First-principles data

NiZn2O4 (space group No. 91) by r²SCAN+U -> theoretical density 6.01 g cm⁻³
Ru3Ge (space group P63/mmc) by DFT (r2SCAN) -> theoretical density 11.27 g cm⁻³, E_compound − E_competing phases 251 meV/atom, cohesion energy 5.58 eV atom⁻¹, density of states at the Fermi level 0.66 per eV per atom
MnBr2 (space group R-3) by r²SCAN+U+rVV10 -> theoretical density 4.35 g cm⁻³, E_compound − E_competing phases 45 meV/atom [observed: MnBr2 (CdI2 type, P-3m1): density = 4.385 g/cm³ (298 K, pycnometry in toluene)]
Mo2Nb3C (space group No. 11) by DFT (r2SCAN) -> theoretical density 8.73 g cm⁻³, E_compound − E_competing phases 94 meV/atom, cohesion energy 6.62 eV atom⁻¹, density of states at the Fermi level 0.47 per eV per atom
ZrAs2Se5 (space group No. 12) by r²SCAN+rVV10 -> theoretical density 5.25 g cm⁻³, E_compound − E_competing phases 79 meV/atom, cohesion energy 3.80 eV atom⁻¹
HfTaN3 (space group Pcca) by DFT (r2SCAN) -> theoretical density 11.01 g cm⁻³, E_compound − E_competing phases -33 meV/atom, cohesion energy 7.32 eV atom⁻¹
Nb3N4 (space group Pnnm) by DFT (r2SCAN) -> theoretical density 6.86 g cm⁻³, E_compound − E_competing phases 62 meV/atom, cohesion energy 6.65 eV atom⁻¹, density of states at the Fermi level 0.49 per eV per atom
BiSnCl5 (space group P21) by r²SCAN+rVV10 -> theoretical density 4.57 g cm⁻³, E_compound − E_competing phases 18 meV/atom, cohesion energy 3.00 eV atom⁻¹